First-principles data

DFT-HSE06 run on monoclinic ZrO2 (P21/c), Cl on O's site next to F on O's site, charge -1, spin 1/2, on the O site with 3 Zr at a mean 2.09 Å and the O site with 3 Zr at a mean 2.09 Å, about C1 symmetry, nucleus: Zr with 7 O at 2.06 to 2.29 Å, 3.26 Å from the atom with the most spin (remark: hardly checked against measurements for such a metal; this charge is never the stable one; much of the isotropic part may be the PAW potential's error; the isotropic part is numerically unsure by about 3 MHz; the orbital term is left out, and may be large; the isotropic part lacks core polarization) finished: isotropic component of the ⁹¹Zr hyperfine tensor = 16.2 MHz